## Al2RuTi (space group F-43m)
B1WC results
lowest optical phonon at the zone centre (negative if imaginary): 198.5 cm⁻¹

## InRb2CsI6 (space group R3), with the lattice vectors of CsRb2YI6
DFT (PBEsol) results
lowest optical phonon at the zone centre (negative if imaginary): 24.52 cm⁻¹
mean electronic relative permittivity: 3.279
long-wavelength refractive index (mean over directions): 1.811